First-principles data

Sr5As3H (space group P63/mcm, No. 193) by r2SCAN+rVV10 => electron mass (in the ab plane) 1.2 m_e, electron mass (along c) 0.47 m_e